Sb$_4$S$_3$SeTe$_2$, isolated sheet, +4% uniaxial strain along a shortest lattice vector; SCAN (remark: doubtful); ionization energy: 5.4 eV
diantimony trisulfide (Sb$_2$S$_3$), isolated sheet, on the lattice of Sb2Se3; HSE06@PBE; calculated smallest direct gap: 1.560 eV
InAl$_2$Bi$_3$ (P3m1, No. 156); r2SCAN+rVV10; density of states within about 0.2 eV of the Fermi level: 0.485 states/eV per atom
TaSbO$_5$ (P2/m, No. 10), +2.4% biaxial strain in the (001) plane; r2SCAN (remark: doubtful: it includes the strain energy of another functional's geometry); energy relative to the unstrained cell: 32.46 meV/atom
TiTaTe$_4$ (P$\bar{3}$m1, No. 164); rev-vdW-DF2; density of states within about 0.2 eV of the Fermi level: 0.622 states/eV per atom
Li2TaNbO6 (P4/m); PBEsol; formation energy: -2.6 eV per atom
ScIn2GaO6 (R3), -0.75% biaxial strain in the (0001) plane; PBEsol; calculated band gap: 2.4 eV
Ag$_2$MnSnS$_4$ (I$\bar{4}$2m, No. 121); PBEsol; volume: 23 Å³ per atom
Cd$_3$Zn$_2$S$_3$Se$_2$ (Cm, No. 8); PBEsol; electron effective mass: 0.10 electron masses
Ta2SiGe (Pmm2), +1.5% uniaxial strain along [010], other dimensions held; PBEsol; density of states within about 0.2 eV of the Fermi level: 0.360 states/eV per atom; mean Fermi velocity: 7.012 10⁵ m/s; energy relative to the unstrained cell: 3.618 meV/atom; uniaxial stress, positive in tension: 4.766 GPa
Ag$_2$VNbO$_6$ (Fm$\bar{3}$m, No. 225); SevenNet-0 (machine-learned potential); shear modulus (Hill average): 54.67 GPa; Young's modulus (Hill average): 149.0 GPa; elastic constant C11: 287.8 GPa; elastic constant C12: 127.8 GPa; elastic constant C44: 42.21 GPa; Poisson's ratio (Hill average): 0.363
Mg3CrAl9Si5 (P-62m); PBE; lattice constant a: 6.787 Å; lattice constant c: 7.707 Å
trigermanium tetranitride (Ge$_3$N$_4$) (I$\bar{4}$3d, No. 220); PET-MAD-S 1.6 (machine-learned potential); energy relative to the P63/m structure: 61.24 meV/atom
Al3P2As (P3m1); LDA; hole mass (harmonic mean over directions): 0.306 m_e; shear modulus (Hill average): 44.92 GPa; Young's modulus (Hill average): 114.5 GPa; elastic constant C11: 153.6 GPa; elastic constant C12: 54.96 GPa
PtNi$_3$Ge$_2$Si$_2$ (Pm, No. 6); LDA; density of states within about 0.2 eV of the Fermi level: 0.311 states/eV per atom
MgSn$_3$Cd$_2$O$_6$ (P4mm, No. 99); PBE+D3(BJ); calculated band gap: 0.4 eV
CoAgCu$_2$ (Pmm2, No. 25), -1.6% uniaxial strain along [001]; PET-OMat-S (machine-learned potential); energy relative to the unstrained cell: 1.177 meV/atom; uniaxial stress, positive in tension: -1.720 GPa
Ca3In2N4 (C2/c); PBEsol; calculated smallest direct gap: 0.773 eV
GaSBr (Pmmn, No. 59), -3.6% uniaxial strain along [010]; LDA; volume: 22 Å³ per atom
WMo (Cmme, No. 67), +0.8% biaxial strain in the (001) plane; PBEsol; lattice constant a: 3.164 Å; lattice constant b: 4.481 Å; lattice constant c: 8.830 Å; density: 14.84 g/cm³; mean distance to the nearest neighbour: 2.710 Å; shortest distance from W to its first shell of neighbours: 2.716 Å
SnSi$_4$C$_5$ (P3m1, No. 156), +0.8% biaxial strain in the (0001) plane; PBEsol; lowest optical phonon at the zone centre (negative if imaginary): 102.7 cm⁻¹
10H-carborundum (P3m1, No. 156), +3.6% biaxial strain in the (0001) plane, other dimensions held; LDA; calculated smallest direct gap: 2.999 eV; vs observed: unstrained SiC (3C, F-43m): smallest direct gap = 6.0 eV (298 K)
Fe$_2$CoPt (P4mm, No. 99); PBE; calculated band gap: 0.0 eV
Hf$_3$S$_5$Te, isolated sheet; PBE (remark: doubtful); electron affinity: 4.9 eV